{"compound": "ScRu4Ga3", "space_group": "Im-3m", "method": "r²SCAN", "ΔHf [eV atom⁻¹]": -0.44}
{"compound": "Al2S3", "space_group": "Cc", "system": "spin polarisation off", "method": "HSEsol", "ΔHf [eV atom⁻¹]": -1.19, "lab value": "Al2S3 (P61): formation enthalpy = -724 kJ/mol (single crystal, 298 K)"}